With RPBE//rev-vdW-DF2, we obtain for the reaction Ta(NH2)Cp(CO)* → TaCp(NH)(CO)* + H* on N-terminated ε-TaN(10-11) an activation barrier from the adsorbed reactant of 1.14 eV.

Calculations on dissociation of adsorbed CH$_2$C(CH$_2$)N into CH$_2$C(CH)N* and H* on Al-terminated θ-CuAl$_2$(001) with r²SCAN+rVV10//rev-vdW-DF2 (remark: the same calculation in rev-vdW-DF2 missed its lab check; the surface itself rearranges) yield an activation barrier from the adsorbed reactant of 2.06 eV.

With r²SCAN+rVV10//rev-vdW-DF2, we obtain for RuH(PF$_2$)$_2$* dissociation into RuH(PF$_2$)* and PF$_2$* on Ru(0001) (remark: the same calculation in rev-vdW-DF2 missed its lab check; an earlier saddle may be higher) an activation barrier from the adsorbed reactant of 0.44 eV.

Calculations on the reaction Ni(iPr-dad)2* → Ni(CH3CH(CH3)NCHCHNC(CH3)CH3)(iPr-dad)* + H* on Al/Ni-terminated NiAl(110) precovered with 12.2 Al per nm² (1.64 nm² cell, iPr-dad: 1,4-diisopropyl-1,4-diazabutadiene) with r²SCAN+rVV10//rev-vdW-DF2 (remark: the same calculation in rev-vdW-DF2 missed its lab check on clean surfaces' barriers) yield an activation barrier from the adsorbed reactant of 0.35 eV and an energy of the transition state relative to the gas-phase reactant of -0.89 eV.

Calculations on the reaction CH3CHCH3* → CH3CCH3* + H* on Si-terminated C49-TiSi2(021) (axes a < c < b) with RPBE//rev-vdW-DF2 (remark: the saddle has no imaginary mode on a rigid slab) yield an activation barrier from the adsorbed reactant of 1.18 eV.

With optB88-vdW//rev-vdW-DF2, we obtain for the reaction Mo(CO)(NO)* → Mo(NO)* + CO* on Mo(110) (remark: the same calculation in rev-vdW-DF2 missed its lab check) an activation barrier from the adsorbed reactant of 1.22 eV.

Calculations on H atom transfer from adsorbed SiH$_3$ to the Si-terminated CoSi$_2$(111) surface, leaving SiH$_2$* with r²SCAN+rVV10//rev-vdW-DF2 (remark: the same calculation in rev-vdW-DF2 missed its lab check) yield an activation barrier from the adsorbed reactant of 0.15 eV.

Calculations on CN* → C* + N* on Al/Co-terminated CoAl(110) with optB88-vdW//rev-vdW-DF2 (remark: the same calculation in rev-vdW-DF2 missed its lab check) yield an activation barrier from the adsorbed reactant of 1.95 eV.

With r²SCAN+rVV10//rev-vdW-DF2, we obtain for H atom transfer from adsorbed SiH$_2$Cl to the Si-terminated TaSi$_2$(10$\bar{1}$2) surface, leaving SiHCl* (remark: the same calculation in rev-vdW-DF2 missed its lab check; further bonds break past the saddle) an activation barrier from the adsorbed reactant of 0.04 eV.

Calculations on the reaction Ti(N(CH3)2)2CpN* → Ti(N(CH3)2)CpN* + N(CH3)2* on N/Ti-terminated TiN(100) with optB88-vdW//rev-vdW-DF2 (remark: the same calculation in rev-vdW-DF2 missed its lab check; the saddle has no imaginary mode on a rigid slab; the barrier may be too low, as DFT didn't follow the whole path) yield an activation barrier from the adsorbed reactant of 0.45 eV.

Calculations on CH$_3$NHCH* → CH$_3$NHC* + H* on Rh(111) with r²SCAN+rVV10//rev-vdW-DF2 (remark: the same calculation in rev-vdW-DF2 missed its lab check; the slab's lower magnetic state isn't used) yield an activation barrier from the adsorbed reactant of 0.46 eV.

With r²SCAN+rVV10//rev-vdW-DF2, we obtain for bond scission in MoO$_2$(NH)Cl* to give MoO$_2$Cl* and NH* on a β-Mo$_2$N(001) slab terminated by Mo and N atoms (remark: the same calculation in rev-vdW-DF2 missed its lab check; the program warned about an electronic state) an activation barrier from the adsorbed reactant of 1.16 eV.